CdPdRh2O6 [Cmmm] / r²SCAN / interband ε2 (3 eV): 8.0 / interband ε2 (5 eV): 7.0
Bi1 La4 N1 S2 [Cmcm, orthorhombic] / r2SCAN+rVV10 / interband ε2 (0.5 eV): 31 / interband ε2 (0.75 eV): 14 / interband ε2 (1 eV): 7.6 / interband ε2 (1.25 eV): 7.3 / interband ε2 (1.5 eV): 4.9 / interband ε2 (2 eV): 5.1
LaYSc2S4 [P2/m] / r²SCAN / interband ε2 (3 eV): 1.4 / interband ε2 (5 eV): 5.0
Mo1 Ru3 V4 [Pmmm, orthorhombic] / r²SCAN / interband ε2 (3 eV): 31 / interband ε2 (5 eV): 13